Calculations on an extra Ag atom in amorphous Al2O3 (Fermi level at mid-gap) with PBEsol on r2SCAN geometries (remark: not checked against measurements; a learned potential made the glass) yield a minimum-energy charge state q of 1 e. Calculations on a boron-for-aluminum substitution paired with interstitial nitrogen (B_Al–N_i) in AlN (charge +1, spin 1, about Cs symmetry, nucleus: N with 1 B at 1.61 Å and 3 Al at 1.90 to 1.96 Å, 2.45 Å from the atom with the most spin, mean of 2 alike) with HSE06 hybrid DFT (remark: the ground state is unsure) yield a N_p↑ − N_p↓ in the atom's PAW sphere of 0.027 electrons.